{"formula": "H_i near the SiO2/4H-SiC(11-20) interface", "case": "amorphous SiO2 layer, 4.3 Å away from interface 1, bonded to 1 oxygen when the charge is +1 and to 1 silicon when it is -1", "xc": "HISS", "remark": "one site in one model; not converged with the cell's size; the same calculation in HSE06 missed its lab check", "defect level (+1/-1) above EV of 4H-SiC [eV]": 2.79}